When the reaction Sn* + 4 F* + 2 Hhfac(g) → Sn vacancy + SnF2(hfac)2(g) + 2 HF(g) at a top Sn atom (originally bonded to 5 O and 1 F) on fluorinated rutile SnO2(110) surface with F coverage of 9.3 nm⁻² (1.29 nm² supercell) is calculated with rev-vdW-DF2//r2SCAN+rVV10 (remark: r2SCAN+rVV10 missed its lab check on which materials etch; sensitive to the slab's thickness), the overall reaction energy per atom removed is 4.15 eV.

When the reaction Hf* + 4 F* + SiI4(g) → Hf vacancy + HfF3I(g) + SiFI3(g) at a top Hf atom (originally bonded to 6 F) on amorphous HfF4 (1.39 nm² cell) is calculated with ωB97M-V//r2SCAN+rVV10 (remark: r2SCAN+rVV10 missed its lab check on which materials etch; one site of one small amorphous model), the overall reaction energy per atom removed is 2.80 eV.

When the etch reaction GaF3(s) + 2 HCl(g) → GaFCl2(g) + 2 HF(g) of bulk GaF3 (R-3c) is calculated with ωB97M-V//r2SCAN+rVV10 (remark: only r2SCAN+rVV10 has a lab check's verdict), the overall reaction energy per atom removed is 1.93 eV.

We ran rev-vdW-DF2//r2SCAN+rVV10 on the reaction Hf* + 4 F* + 2 SiBr4(g) → Hf vacancy + HfF2Br2(g) + 2 SiFBr3(g) at a top Hf atom (originally bonded to 5 F and 1 O) on amorphous HfO2 surface with an F coverage of 6.7 nm⁻² (1.19 nm² supercell) (remark: r2SCAN+rVV10 missed its lab check on which materials etch; one patch of a glass that a learned potential made; the surface is metastable, as it has a lower form) and found that its overall reaction energy per atom removed is 2.88 eV.

We ran HSE06-D3(BJ)//r2SCAN+rVV10 on the reaction Al* + 3 F* + SiH4(g) → AlHF2(g) + SiH3F(g) at the added Al atom (originally bonded to 5 F) on α-AlF3(01-12) with a single AlF3 ad-unit (1.92 nm² supercell) (remark: r2SCAN+rVV10 missed its lab check on which materials etch) and found that its overall reaction energy per atom removed is 3.64 eV.

When the reaction La* + 3 F* + CO(g) → La vacancy + LaF3(CO)(g) at a top La atom (originally bonded to 9 F) on (0001) LaF3 surface (1.33 nm² supercell) is calculated with ωB97M-V//r2SCAN+rVV10 (remark: not checked against measurements), the overall reaction energy per atom removed is 6.18 eV.

We ran r2SCAN+rVV10 on the reaction Sr* + 2 F* + pyridine(g) → Sr vacancy + SrF2(py)(g) (py = pyridine) at a top Sr atom (originally bonded to 7 F) on (111) SrF2 surface (1.29 nm² supercell) (remark: not checked against measurements) and found that its overall reaction energy per atom removed is 5.84 eV.

We ran HSE06-D3(BJ)//r2SCAN+rVV10 on the etch reaction 1/2 La2O3(s) + 3 CH3OH(g) → La(OCH3)3(g) + 1.5 H2O(g) of La2O3 (bulk) (P-3m1) (remark: only r2SCAN+rVV10 has a lab check's verdict) and found that its overall reaction energy per atom removed is 2.51 eV.

When the etch reaction NiCl2(s) + 2 CO(g) → NiCl2(CO)2(g) of NiCl2 (bulk) (R-3m) is calculated with r2SCAN+rVV10, the overall reaction energy per atom removed is 0.58 eV.

When the reaction Ga* + 3 F* + 3 HCl(g) → Ga vacancy + GaCl3(g) + 3 HF(g) at a top Ga atom (originally bonded to 3 F and 2 O) on fluorinated β-Ga2O3 (010) surface with an F coverage of 11.6 nm⁻² (1.37 nm² supercell) is calculated with rev-vdW-DF2//r2SCAN+rVV10 (remark: r2SCAN+rVV10 missed its lab check on which materials etch; the surface is metastable, as it has a lower form), the overall reaction energy per atom removed is 2.87 eV.

We ran HSE06-D3(BJ)//r2SCAN+rVV10 on the etch reaction CuCl2(s) + H2(g) → CuHCl(g) + HCl(g) of CuCl2 (bulk) (C2/m) (remark: only r2SCAN+rVV10 has a lab check's verdict) and found that its overall reaction energy per atom removed is 3.22 eV.

When the etch reaction Cu(s) + 2 HCl(g) + 2 pyridine(g) → CuCl2(py)2(g) + H2(g) (py = pyridine) of bulk Cu crystal (Fm-3m) is calculated with r2SCAN+rVV10, the overall reaction energy per atom removed is -0.88 eV.

We ran r2SCAN+rVV10 on the etch reaction CuCl(s) + CH3COOH(g) → Cu(CH3COO)(g) + HCl(g) of CuCl (bulk) (F-43m) and found that its overall reaction energy per atom removed is 3.40 eV.

We ran r2SCAN+rVV10 on the reaction In* + 3 F* + Si(CH3)3(OCH3)(g) → In vacancy + InF2(OCH3)(g) + SiF(CH3)3(g) at a top In atom (originally bonded to 6 F) on (01-12) InF3 surface (1.17 nm² supercell) (remark: this method missed its lab check on which materials etch) and found that its overall reaction energy per atom removed is 4.82 eV.

We ran RPBE//r2SCAN+rVV10 on the etch reaction 1/2 Y2O3(s) + 3 HCl(g) + CO(g) → YCl3(CO)(g) + 1.5 H2O(g) of Y2O3 (bulk) (Ia-3) (remark: only r2SCAN+rVV10 has a lab check's verdict) and found that its overall reaction energy per atom removed is -0.25 eV.

When the reaction Pd* + 2 Cl* + PMe3(g) → Pd vacancy + PdCl2(PMe3)(g) at a top Pd atom (originally bonded to 4 Cl) on α-PdCl2 (110) (1.55 nm² supercell) is calculated with HSE06-D3(BJ)//r2SCAN+rVV10 (remark: not checked against measurements), the overall reaction energy per atom removed is 2.32 eV.